DFT results

Within PBE, FeMo2Ni2 (C2/m) (remark: not the ground state) is found to have an average bond length from Fe to its 8 closest atoms of 2.557 Å and an average bond length from Mo to its 8 closest atoms of 2.611 Å.

Within PBEsol, Mn2FeCo5 (C2/m) is found to have an average bond length from Fe to its 8 closest atoms of 2.421 Å and an average bond length from Co to its 8 closest atoms of 2.421 Å.